Calculated properties

We ran r2SCAN+rVV10 on tetragonal GaInAu$_2$Te$_4$ (I-42m) and found that its volume per atom is 31.2 A^3/atom.